r²SCAN run on Sc4 Se3 Te1 (space group No. 47) finished: permittivity at 633 nm (ε1) = -3.2, permittivity at 633 nm (ε2) = 3.5